{"compound": "slab model of the orthorhombic Pca21 Hf0.5Zr0.5O2 (101) surface (free-standing, 8 cation layers)", "system": "polar axis c, Hf and Zr in alternate planes, with 4 H2O taken up on each face per 37 Å² cell", "method": "r²SCAN+rVV10", "remark": "not checked against measurements; it may have no barrier to the lower form; only metastable", "mean bond length in cation layer 7 (counted from the polarization's positive face) [Å]": 2.135, "mean bond length in cation layer 8 (counted from the polarization's positive face) [Å]": 2.131}
{"compound": "amorphous indium gallium oxide with an atomic In:Ga ratio of 1:5", "system": "In atom (with a share of the trapped electrons; neighbours O at 2.10, 2.10, 2.37 and 2.57 Å; nearest metal In at 2.84 Å; 3.3 Å from the defect) at interstitial H (charge -1; as a hydroxyl; nearest metals Ga at 2.6 Å, Ga at 2.6 Å, In at 2.8 Å, Ga at 3.1 Å and Ga at 3.1 Å)", "method": "LAK on r²SCAN geometries", "remark": "such values missed their lab check, which had only other elements; a learned potential made the glass; metals trap two of the electrons, and in HSE06 such forms are almost never as stable as charge +1; the sign means little, as η is near 1", "quadrupole coupling C_Q of ¹¹⁵In [MHz]": 340, "field-gradient asymmetry η": 0.91}
{"compound": "reaction NH* + O* → OH* + N* on Al-terminated Al3Ta(110)", "method": "rev-vdW-DF2", "N-H distance in the transition state (breaking bond) [Å]": 1.53, "H-O distance in the transition state (forming bond) [Å]": 1.12, "magnitude of the transition state's imaginary frequency (rigid slab) [cm-1]": 662, "net Bader charge on the adsorbate in the transition state [e]": -3.03, "zero-point correction to the forward barrier [eV]": -0.12}
{"compound": "reaction Ir(EtCp)(cod)* → Ir(cyclo[CCH2CH2CHCHCH2CH2CH])(EtCp)* + H* on Ir(111)", "system": "cod: 1,5-cyclooctadiene", "method": "harmonic transition-state theory on rev-vdW-DF2", "remark": "this method missed its lab check on barriers", "log10 of the forward rate constant in s⁻¹ (200 °C)": 9.6, "log10 of the forward rate constant in s⁻¹ (300 °C)": 10.2, "log10 of the forward rate constant in s⁻¹ (400 °C)": 10.6, "log10 of the backward rate constant in s⁻¹ (300 °C, per site at unit coverages)": -12.4, "log10 of the reaction probability per collision from the gas (300 °C)": 0.0}
{"compound": "α-quartz SiO2", "space_group": "P3221", "system": "Cu on Si's site, charge +1, spin 2, about C2 symmetry, nucleus: Si with 4 O at 1.60 to 1.65 Å, 3.08 Å from the atom with the most spin, mean of 2 alike", "method": "PBEsol on HSE06 geometries", "remark": "a lower, rearranged state exists; the isotropic part lacks core polarization", "isotropic ²⁹Si hyperfine coupling a [MHz]": 1.74, "axial ²⁹Si hyperfine coupling b (A∥ = a + 2b) [MHz]": -0.56}
{"compound": "surface step Al(CH3)3* + RhCl3* → Al(CH3)3Cl* + RhCl2* on the Al/Rh-terminated (110) face of RhAl", "method": "RPBE//rev-vdW-DF2", "remark": "close to its periodic image, so may depend on the cell's size; further bonds break past the saddle", "activation barrier from the separately adsorbed reactants [eV]": 0.37}
{"compound": "adlayer of vtms on Al-terminated θ-CuAl2(001)", "system": "1.46 nm² cell, vtms: vinyltrimethylsilane, SiC5H12", "method": "rev-vdW-DF2", "remark": "not checked against measurements; the surface itself rearranges; a forced packing, past saturation", "mean adsorption energy per adsorbate (negative if bound) (3.4 per nm²) [eV]": -1.06, "mean adsorption energy per adsorbate (negative if bound) (4.1 per nm²) [eV]": -0.47, "mean adsorption energy per adsorbate (negative if bound) (5.5 per nm²) [eV]": 1.96}
{"compound": "β-Ga2O3", "space_group": "#12", "system": "nearest-neighbor C(O)–Cl(O) pair, charge +1, on the O site with 3 Ga at 1.84 to 1.94 Å, atom: Ga with 4 O at 1.93 to 2.32 Å, 1 C at 1.95 Å and 1 Cl at 2.42 Å, 1.9 Å from the defect", "method": "r²SCAN", "Bader charge of Ga (ground state) [e]": 1.75, "change in the Bader charge of Ga (from the perfect crystal) [e]": -0.25}
{"compound": "bare W(110) versus amorphous Si3N4 with 4.3 NH2 and 4.3 NH per nm²", "system": "initial uptake of Mo(CO)6 after the inhibitor benzaldehyde (100 Pa; a full layer wherever it stays), precursor at 10 Pa", "method": "transition-state theory on rev-vdW-DF2//r²SCAN+rVV10 (no better than guessing on published processes)", "remark": "this method missed its lab check on sticking probabilities; first steps on ideal surfaces, not a film's selectivity; one patch of a glass that a learned potential made; the slab has a lower form; this approach missed its lab check on selectivity; uptake on W(110) is rough", "log10 of the uptake rate on W(110) over that on Si3N4 (150 °C)": 2.8, "log10 of the uptake rate on W(110) over that on Si3N4 (250 °C)": 1.8, "log10 of the uptake rate on W(110) over that on Si3N4 (350 °C)": 1.0}
{"compound": "amorphous multicomponent oxide with In, Ga and Zn cations in a mole ratio of 1:3:2", "system": "H atom (neighbours Zn at 1.79 Å (which has 4 O), Ga at 1.95 Å (5 O); nearest O at 2.37 and 2.49 Å) at interstitial H (charge 0; as H on metal; nearest metals Zn at 1.8 Å, Ga at 1.9 Å, Ga at 2.8 Å, Ga at 2.8 Å and Zn at 3.1 Å)", "method": "HSE06 on r²SCAN geometries", "remark": "a learned potential made the glass; this form is never the stable one in HSE06", "net s spin on the atom (in its PAW sphere) [electrons]": 0.223}
{"compound": "the gas-phase reaction Co(OAc)3 → Co(OAc)2 + OAc", "method": "a collision-limit estimate on r²SCAN-D4//PBE0-D3(BJ)", "remark": "not checked against measurements; the functionals disagree widely", "log10 of an upper bound on the high-pressure rate constant in s⁻¹ (200 °C)": -7.0, "log10 of an upper bound on the high-pressure rate constant in s⁻¹ (300 °C)": -2.0, "log10 of an upper bound on the high-pressure rate constant in s⁻¹ (400 °C)": 1.5}
{"compound": "otherwise hydrogen-terminated Si(110) surface", "system": "band of the Si-Si stretch of SiH3 bonded to Si (mixed with the motion of the slab's own bonds; Si-Si stretch of SiH2 bonded to two Si; one mode per cell) at the reacting site before the step Si2H5* → SiH* + SiH4(g) (at two bonded surface atoms (Si-Si2H5 and Si-H)), 1.3 nm² cell", "method": "GGA-PBEsol", "remark": "less sure, as it couples to atoms that were held", "harmonic wavenumber [cm-1]": 400}
{"compound": "gas-phase reaction SbCl → Sb + Cl", "method": "a collision-limit estimate on ωB97M(2)//PBE0-D3(BJ)", "remark": "not checked against measurements", "log10 of an upper bound on the high-pressure rate constant in s⁻¹ (200 °C)": -18.3, "log10 of an upper bound on the high-pressure rate constant in s⁻¹ (300 °C)": -12.6, "log10 of an upper bound on the high-pressure rate constant in s⁻¹ (400 °C)": -8.5}
{"compound": "interstitial H near the interface of Al2O3 on As-terminated In0.5Ga0.5As(001)", "system": "1.2 Å into the In0.5Ga0.5As from interface 2, the lower As-terminated (001) face of In0.5Ga0.5As against Al2O3, bonded to 1 As at charge +1, bonded to 1 As at charge -1", "method": "TASK", "remark": "one site in one model; a metastable level in HSE06; the same calculation in HSE06 missed its lab check", "transition level above valence band of In0.5Ga0.5As (+1/0) [eV]": 0.83}
{"compound": "second transition state in the aqueous cleavage of the Si-O bond of SiF3-OSi(CH3)3 (a cluster model of a silylated oxide or low-k film) by HF with H3O⁺", "system": "3 further explicit waters, etchant at 1 mol/L, its parts already together, associative path; at this point: H transfer", "method": "B3LYP-D4/C-PCM", "Si-O distance (bond to the leaving group) [Å]": 1.709, "magnitude of the imaginary frequency [cm-1]": 334}
{"compound": "amorphous multicomponent oxide with In, Ga and Zn cations in a mole ratio of 4:2:3", "system": "In atom (bonded to 5 O; 3.18 Å from the defect) at interstitial H (charge -1; as H on metal; nearest metals Zn at 1.7 Å, Zn at 1.8 Å, In at 2.4 Å, In at 3.2 Å and Ga at 3.2 Å)", "method": "r²SCAN", "remark": "such values missed their lab check, which had only other elements; a learned potential made the glass; usually not the lowest form at this charge; includes a lasting rearrangement of the glass", "quadrupole coupling C_Q of ¹¹⁵In [MHz]": 158, "field-gradient asymmetry η": 0.70}
{"compound": "amorphous Si3N4 with 4.3 NH2 and 4.3 NH per nm²", "system": "reaction Co(CO)3(NO) → Co(CO)2(NO)* + CO, 1.16 nm² cell", "method": "ωB97M-V//r²SCAN+rVV10", "remark": "not checked against measurements; its edge-sharing tetrahedra may be unusually reactive; its electronic state is in doubt; one patch of a glass that a learned potential made; the slab has a lower form", "reaction energy (from the separated reactants to the adsorbed products) [eV]": -0.31, "reaction energy (from the separated reactants to the separated products) [eV]": -0.08, "desorption energy of the gaseous product [eV]": 0.23}
{"compound": "gaseous Zn(SMe)2⁻", "system": "doublet, anion of: bis(methanethiolato)zinc", "method": "ωB97X-D3(BJ)", "zero-point energy [eV]": 2.105}
{"compound": "MoSi2", "space_group": "I4/mmm", "system": "free-standing 1.81 nm thick (110) film, 8 atomic layers, with 5.6 F atoms/nm² adsorbed in an ordered layer on the top face, 300 K, current along [1-10]", "method": "PBEsol on rescaled r²SCAN geometries", "remark": "not checked against measurements", "ballistic conductance per width (Fermi level shifted by -0.2 eV) [G₀/nm]": 8.29, "ballistic conductance per width (Fermi level shifted by -0.1 eV) [G₀/nm]": 6.71, "ballistic conductance per width (Fermi level shifted by +0.1 eV) [G₀/nm]": 6.36, "ballistic conductance per width (Fermi level shifted by +0.2 eV) [G₀/nm]": 6.81}
{"compound": "180° domain wall parallel to (10-10) in BN (wurtzite, P6_3mc)", "system": "the zigzag inversion boundary IDB*, at +2% biaxial strain across the polar axis", "method": "r²SCAN", "remark": "not checked against measurements", "wall energy [mJ/m²]": 743.9, "barrier for the whole wall to move one step [mJ/m²]": 1581.6, "change in polarization across the wall [μC/cm²]": 413.5}
{"compound": "BaAu2", "space_group": "P6/mmm", "system": "r2SCAN structure", "method": "PBEsol + Boltzmann transport with a constant mean free path", "remark": "the same calculation in r2SCAN missed its lab check", "ordinary weak-field Hall coefficient at 295 K (negative if electron-like) (field along a) [×10⁻¹⁰ m³/C]": -8.46, "ordinary weak-field Hall coefficient at 295 K (negative if electron-like) (field along c) [×10⁻¹⁰ m³/C]": -4.96, "ordinary weak-field Hall coefficient at 295 K (negative if electron-like) (averaged over directions) [×10⁻¹⁰ m³/C]": -7.29}
{"compound": "hydroxylated monoclinic HfO2(-111), with 2.3 terminal OH and 2.3 bridging OH per nm²", "system": "band of the skeletal bend at N bonded to two C, Hf and Si (mixed with the skeletal bend at Si bonded to two C, N and O; one mode per cell) at the reacting site after the step O-H* + SiMe2(NMe2)2 → O-SiMe2(NMe2)* + HNMe2, 1.3 nm² cell", "method": "rev-vdW-DF2", "remark": "not checked against measurements; the product may have lower forms", "infrared intensity (per cell, field normal to the surface) [km/mol]": 0.4}
{"compound": "tetragonal Ti2N", "space_group": "#136", "system": "interstitial C diffusion, at rest C takes a site of N and pushes that atom out, in the fastest direction, along [001]", "method": "r²SCAN+rVV10 + harmonic transition-state theory on rescaled r²SCAN geometries and vibrations", "remark": "not checked against measurements; the lowest interstitial has a host atom off its site, which may take a high barrier to reach; in the undisturbed crystal it would dissolve less, bind to vacancies much more strongly and perhaps move faster; reaching this path from the most stable site may cost more", "log10 of the diffusivity in m²/s (100 °C)": -18.4, "log10 of the diffusivity in m²/s (400 °C)": -13.4, "log10 of the diffusivity in m²/s (800 °C)": -11.1, "activation energy of diffusion (Arrhenius slope at 400 °C) [eV]": 0.82, "log10 of the diffusion prefactor D0 in m²/s (400 °C)": -7.3}
{"compound": "F occupying the oxygen site in a-InGaZnO4 cooled from the melt at 3 K/ps", "system": "at an O site originally bonded to Ga at 1.84 Å, In at 2.06 Å, In at 2.12 Å", "method": "DD-PBE0", "remark": "a learned potential made the glass; not checked against measurements; one site in one model", "reaction energy of filling the O vacancy (negative if favourable) (from ½F2, charge 0 when empty and +1 when filled, Fermi level at the conduction band minimum) [eV]": -3.87, "reaction energy of filling the O vacancy (negative if favourable) (from ½F2, charge +2 when empty and +1 when filled, Fermi level at the conduction band minimum) [eV]": -4.81}